## CCHCHC adsorbed on the Ru (0001) facet
rev-vdW-DF2 results
net Bader charge on the adsorbate: -0.99 e
work function change on adsorption (one adsorbate per 1.02 nm²): -0.34 eV
highest harmonic wavenumber of the adsorbate: 3058 cm-1

## cyclo[CH(O)CHCHCHCHCH] surface species on iridium (111)
rev-vdW-DF2 results
net Bader charge on the adsorbate: -0.46 e
work function change on adsorption (one adsorbate per 1.03 nm²): -1.07 eV
highest harmonic wavenumber of the adsorbate: 3037 cm-1

## ZrCl4 adsorbed on Si0.5Ge0.5(100), with OH on each dimer's Si and H on its Ge, on alternate sides of the row, coverage 0.82 per nm², intact
r²SCAN+rVV10 results
remark: one random arrangement of the alloy
net Bader charge on the adsorbate: -0.06 e
vacuum level shift on adsorption: 0.75 eV

## dicobalt hexacarbonyl tert-butylacetylene adsorbed on Si(100)-(2×1), with one OH and one H on each dimer, and every OH on the same side of the row, coverage 0.42 per nm², intact
r²SCAN+rVV10 results
net Bader charge on the adsorbate: -0.01 e
vacuum level shift on adsorption: 0.08 eV

## WCl6 adsorbed on fluorinated α-Al2O3(0001), with 15.3 bridging F per nm², coverage 0.73 per nm², intact
r²SCAN+rVV10 results
net Bader charge on the adsorbate: 0.02 e
vacuum level shift on adsorption: 0.02 eV

## SiCl2 on Rh(111) with 7.9 preadsorbed CO per nm², lateral cell area: 1.01 nm²
rev-vdW-DF2 results
net Bader charge on the adsorbate: 0.66 e
work function change on adsorption: -0.51 eV
highest harmonic wavenumber of the adsorbate: 588 cm-1

## atomic hydrogen adsorbed on molybdenum (321)
rev-vdW-DF2 results
net Bader charge on the adsorbate: -0.46 e
work function change on adsorption (one adsorbate per 1.11 nm²): 0.10 eV
highest harmonic wavenumber of the adsorbate: 1263 cm-1

## BuSH adsorbed on bare W(110), molecular adsorption, coverage 0.88 nm⁻²
r²SCAN+rVV10 results
remark: at best metastable, as a reacted form is lower in r2SCAN+rVV10
net Bader charge on the adsorbate: -0.22 e
work function change on adsorption: -1.04 eV

## benzaldehyde adsorbed on bare θ-TaN(0001), ending in Ta, coverage 1.12 per nm², intact
r²SCAN+rVV10 results
remark: the surface is metastable, as it has a lower form
net Bader charge on the adsorbate: -2.74 e
work function change on adsorption: -0.88 eV

## SiH2OCH(CH3)2/C49-TiSi2(021) (Si-terminated, a < c < b)
rev-vdW-DF2 results
net Bader charge on the adsorbate: -0.07 e
work function change on adsorption (one adsorbate per 1.36 nm²): -0.32 eV
highest harmonic wavenumber of the adsorbate: 3021 cm-1

## imidazole adsorbed on amorphous SiO2 with 4.1 Si-CH3 per nm², molecular adsorption, coverage 0.69 nm⁻²
r²SCAN+rVV10 results
remark: one small patch, and a learned potential made the glass
net Bader charge on the adsorbate: 0.01 e
vacuum level shift on adsorption: 0.28 eV

## Zr(NMe2)4 adsorbed on bare monoclinic HfO2(-111), molecular adsorption, coverage 0.76 nm⁻²
r²SCAN+rVV10 results
net Bader charge on the adsorbate: 0.09 e
vacuum level shift on adsorption: -0.64 eV

## CH2C(CH)N bound to the silicon-terminated (10-11) face of hexagonal-phase MoSi2
rev-vdW-DF2 results
net Bader charge on the adsorbate: -2.46 e
work function change on adsorption (one adsorbate per 1.07 nm²): -0.33 eV
highest harmonic wavenumber of the adsorbate: 3044 cm-1

## CH2C surface species on a TaSi2(10-12) slab with silicon termination
rev-vdW-DF2 results
net Bader charge on the adsorbate: -1.49 e
work function change on adsorption (one adsorbate per 1.53 nm²): -0.19 eV
highest harmonic wavenumber of the adsorbate: 3044 cm-1

## Al(CH3)3F surface species on an Al3Ti(110) slab with aluminum termination
rev-vdW-DF2 results
net Bader charge on the adsorbate: -0.94 e
work function change on adsorption (one adsorbate per 1.4 nm²): 0.51 eV
highest harmonic wavenumber of the adsorbate: 3013 cm-1

## Co(CH2CHCH)(CO)3 surface species on a CoSi2(111) slab with silicon termination
rev-vdW-DF2 results
net Bader charge on the adsorbate: -1.85 e
work function change on adsorption (one adsorbate per 1.49 nm²): -0.23 eV
highest harmonic wavenumber of the adsorbate: 2993 cm-1